Task: estimate the r2SCAN+rVV10 result for MoCl5 adsorbed on a full inhibitor layer of benzoic acid (bound by PhCOOH → C7H5O2* + ½ H2; 5.6 per nm²) on TiN (100), bare (surface cell area 1.78 nm²) (remark: the adsorbed precursor is ionized, so this holds only at about one per cell).
Answer: minimum interatomic distance between Cl of the adsorbed molecule and H of the inhibitor layer 2.60 Å, Mo height of the precursor above the pristine layer's top heavy atom 3.3 Å and sum of the Bader net atomic charges over the adsorbed molecule -0.84 e

Q: What does r2SCAN+rVV10 give for the reaction Ru(chd)(CO)2* + H2 → RuH(CO)2(chd·H)* on amorphous MoO3 with 4.1 OH per nm² (a model of molybdenum's native oxide), carrying the product of Ru(chd)(CO)3 → Ru(chd)(CO)2* + CO (surface cell area 1.46 nm²) (remark: not checked against measurements; its electronic state is in doubt; one patch of a glass that a learned potential made; the precursor's own reaction is doubtful)?
A: The barrier height measured from the adsorbed state is 0.52 eV and the ΔE‡ relative to the separated reactants is 0.46 eV.